Calculated properties

Task: estimate the r2SCAN meta-GGA result for P substituting for O (next to 4 Sn) in a sheet of Sn3CuO4 (1 in 16).
Answer: density of electronic states g(E) within roughly 0.4 eV on either side of the Fermi level 0.324 states/eV per atom

Task: estimate the DFT (PBEsol) result for the trigonal AgAuPdSn (11-20) surface [P3m1, No. 156] (9.2 Å film).
Answer: E_vac − EF 4.5 eV